First-principles data

zinc-blende InP, P–P defect pair (PIn–PIn), charge +2, Cs symmetry, local vibrational mode: the 2nd highest of 12 found about its light atoms, shared by the defect's P and P / DFT-r2SCAN (remark: the defect has a further local mode, which wasn't calculated; further local modes may be missing; may depend on the cell's size and k-points) / ν<sub>harm</sub> 386 1/cm
Si<sub>0.5</sub>Ge<sub>0.5</sub>(100)-2×1 with one Cl saturating the dangling bond of each dimer atom, etch step (*Si)SiCl3 + *Ge-Cl → *Si-*Ge + SiCl4(g), where the two that stay were already bonded before the step (SiCl4 leaving, with a neighbour's Cl; once the site has reacted with 2 Cl2), at the Si initially coordinated to three Cl (2.05, 2.05, 2.06 Å) and one Si (2.46 Å), cleavage of its 2.46 Å bond, 1.22 nm² surface cell / transition-state theory on HSE06-D3(BJ)//r2SCAN+rVV10 (remark: r2SCAN+rVV10 missed its lab check on barriers; includes the strain of a crowded layer; one random arrangement of the alloy) / barrier-crossing rate constant at 25 °C, expressed as log10(k/s⁻¹) 1.9 / barrier-crossing rate constant at 250 °C, expressed as log10(k/s⁻¹) 7.0 / barrier-crossing rate constant at 600 °C, expressed as log10(k/s⁻¹) 9.8
conversion of [Hg(C<sub>2</sub>H<sub>7</sub>NO)(H<sub>2</sub>O)<sub>3</sub>]²⁺ to [Hg(C<sub>2</sub>H<sub>7</sub>NO)<sub>2</sub>]²⁺ in water with uptake of one C<sub>2</sub>H<sub>7</sub>NO and loss of 3 H<sub>2</sub>O, ligand, in any protonation state: ethanolamine / ωB97M-V/SMD//B3LYP-D4 with 12 explicit outer waters (remark: this method missed its lab check; the method's mean absolute error on like measurements is 2.5 log units) / log10 K<sub>assoc</sub> at T = 25 °C 8.8 / standard Gibbs energy of reaction (Δ<sub>r</sub>G°) at 25 °C -50.0 kJ mol⁻¹
α-cristobalite SiO2(101) with 4.9 single silanols per nm², band of the O-H stretch of hydrogen-bonded OH bonded to Si (the 3rd highest in wavenumber of 4 such; one mode per cell) at the reacting site before the step Si-O-H* + HfCl4 → Si-O-HfCl3* + HCl (earlier: SiCl4 binds at O-H and loses Cl as HCl, then H2O replaces the grafted group's Cl with OH, releasing HCl (three times)), 1.6 nm² cell / DFT-PBEsol (remark: not checked against measurements) / surface-normal component of the infrared intensity per cell 120 km/mol
bare MgO(100), ordered monolayer of the phosphonic acid C8H19O3P (R-PO(OH)2 → RPO3H* + H*, R = octyl, H* on a surface anion), 4.55 molecules per nm², 2 per cell / rev-vdW-DF2 (remark: this kind of calculation missed its lab check; protons moved, so the layer isn't quite the equation's product; the molecules pull a cation off the surface, and may etch it) / ML thickness (top atom of uncoated substrate to top atom of film, leaving out H) 11.4 angstrom
β-Si3N4 (P63/m), C on Si's site next to Hf on Si's site, net spin 1 μB at charge -1 and 0 μB at charge -2 / HISS (remark: it has rearranged away from the named sites; this method missed its lab check) / (-/2-) thermodynamic transition level above the valence band edge 4.53 eV / (-/2-) thermodynamic transition level below the conduction band edge 2.09 eV
oxygen-vacancy–hydrogen complex near the interface of an amorphous La<sub>2</sub>O<sub>3</sub> film on amorphous SiO<sub>2</sub>, depth in a-La<sub>2</sub>O<sub>3</sub> = 1.8 Å, relative to interface 1 / DFT-r2SCAN (remark: one site in one model; the defect moves or rebonds away from this site; a lower structure may be missing; the passivant doesn't stay bonded at the defect; includes a wider rearrangement of the stack; an unsure charge correction; not checked against measurements) / passivation reaction energy referenced to H<sub>2</sub> molecules, with the Fermi level at mid-gap of amorphous La<sub>2</sub>O<sub>3</sub> (negative = exothermic) -0.38 eV
clean (110)-oriented molybdenum surface, one impact of a neutral 5 eV Cl atom, normal incidence, impact parameter 0.87 Å to a topmost Mo and 0.84 Å to a second Mo 2.1 Å below the top, T = 0 K / r2SCAN molecular dynamics (remark: one trajectory, not a mean) / largest depth attained by Cl along the inward normal from the uppermost host atom (negative above it) -1.37 angstrom / nearest approach of the impinging particle to any molybdenum atom 1.75 angstrom / maximum recoil energy E<sub>r</sub>,max of Mo slab atoms 3.64 eV
non-crystalline SrTiO<sub>3</sub>, reaction Ti-O + HF → Ti-F + H-O of one molecule with one Ti-O bond, for cleavage of one typical 1.78 Å bond between the Ti under attack (bound to 4 O) and the departing O (bound to 1 Ti and 3 Sr, at 99°, 108° and 133° to that bond) / rev-vdW-DF2 on r2SCAN+rVV10 geometries (remark: the same calculation in r2SCAN+rVV10 missed its lab check on reaction energies; a learned potential made the glass; other bonds change too; the search is unsure in glasses with a metal; the molecule splits at another bond first; the attacked bond doesn't fully break) / energy change on reaction, starting from the free gas and the gas-free glass (negative when favoured) -1.17 eV
short-circuited Ir(001)/Hf<sub>0.5</sub>Zr<sub>0.5</sub>O<sub>2</sub>(001)/Ir(001) capacitor with the film in the ferroelectric Pca2_1 phase, 8 cation layers thick, ordered alloy, fcc Ir strained to match the film, abrupt interfaces, single domain, polarization relative to cubic fluorite / TASK on r2SCAN+rVV10 geometries (remark: not checked against measurements; the electrode is strained by up to 7.4%; an electrode reconstructed) / out-of-plane electric field in the film (negative when opposite to the polarization) 5.1 MV/cm
In-Ga-Zn oxide (amorphous, 10:1:1 metal atomic ratio), O atom (bonded to 3 In and 1 Zn; 3.98 Å from the defect) at an O vacancy (charge +2; the missing O was bonded to 4 In; nearest metals In at 2.1 Å, In at 2.2 Å, In at 2.5 Å, In at 2.7 Å and In at 3.0 Å) / HSE06 on r2SCAN geometries (remark: such values missed their lab check; a learned potential made the glass; includes a lasting rearrangement of the glass) / ¹⁷O C_Q 2.13 MHz
clean GaN(10-10) slab, N atom (bonded to 2 C, and to Ga of the surface) of intact adsorbed pyridine, adsorbate coverage of 1.01 per nm² / r2SCAN ΔSCF on r2SCAN+rVV10 geometries (remark: not checked against measurements) / initial-state part of the N 1s shift (relative to N bonded to 2 C in gaseous pyridine) 2.72 eV